Formula  Symmetry  Case  Theory  Remark  Formation energy from the elements [eV/atom]
strontium silver bismuth sulfide (SrAgBiS3)  P21/m  -  r2SCAN+D3(BJ)  doubtful: it includes the strain energy of another functional's geometry  -1.1
intermetallic VRu3  Pm-3m  -  RPA@r2SCAN  -  -0.1
strontium calcium silver phosphide (SrCaAg2P2)  P-3m1  -  MS2  doubtful: it includes the strain energy of another functional's geometry  -0.7
intermetallic Nb2V2Pt  P2/m  1/1 superlattice  DFT (PBEsol)  -  -0.2
tantalum sulfide (Ta2S)  P4/nmm  -  DFT (LDA)  doubtful: it includes the strain energy of another functional's geometry  -0.8
intermetallic Ti4CrWGa4  P4/m  -  BLYP  doubtful: it includes the strain energy of another functional's geometry  -0.2
cadmium titanium carbide (CdTi2C)  R-3m  -  DFT (r2SCAN)  -  -0.7
Sr2AlInSn3  Cm  1 + 1 superlattice  DFT (PBEsol)  -  -0.4
intermetallic Nb6CoRh  P-4m2  2/2 superlattice  SevenNet-0 (machine-learned potential)  -  -0.1
Cr3Si-type Nb3Si  -  -  DFT (LDA)  doubtful: it includes the strain energy of another functional's geometry  -0.4
YCo2Si  Cmcm  -  DFT (r2SCAN)  -  -0.5
In3P2As  I-4m2  -  MS2  doubtful: it includes the strain energy of another functional's geometry  -0.2